With vdW-DF3-opt1, we obtain for orthorhombic SnSiO4 (P222_1) a me* of 0.62 m0.